LAK with a full core hole on r2SCAN geometries predicts that an O atom (neighbours Ga at 1.84 Å (which has 4 O), Zn at 1.85 Å (3 O), Zn at 1.90 Å (3 O); 2.82 Å from the defect) at an O vacancy (charge 0; the missing O was bonded to 1 In and 3 Zn; nearest metals Zn at 1.8 Å, In at 1.9 Å, Zn at 2.3 Å and Zn at 2.7 Å) in amorphous InGaZnO4 of low density (5.24 g/cm³) (remark: such values missed their lab check; a learned potential made the glass) has a shift of the onset of the O K-edge absorption (relative to the same atom without the defect) of 0.19 eV and a shift of the centroid of the O K-edge absorption (relative to the same atom without the defect) of 0.02 eV.